First-principles data

LAK on r2SCAN geometries gives an H atom (neighbours Ga at 1.61 Å (which has 3 O), In at 2.02 Å (4 O); nearest O at 2.40 and 2.51 Å) at an O vacancy with one H 4.1 Å away (charge 0; as H on metal; the missing O was bonded to 1 In, 1 Ga and 1 Zn; the metals nearest to the vacant site are In at 2.2 Å, Zn at 2.3 Å, In at 2.5 Å, Zn at 2.5 Å and Zn at 3.2 Å) in amorphous InGaZnO4 (cooled at 3 K/ps) (remark: not checked against measurements; a learned potential made the glass; the structure isn't a minimum in HSE06; it may ionize in a larger cell; this form is never the stable one in HSE06) a ¹H Fermi contact hyperfine coupling of 11.5 MHz, an A_min(¹H) (hyperfine principal value of smallest magnitude) of 10.3 MHz, an A_mid(¹H) (hyperfine principal value of intermediate magnitude) of 10.8 MHz and a ¹H hyperfine coupling tensor principal component (largest in magnitude) of 13.3 MHz.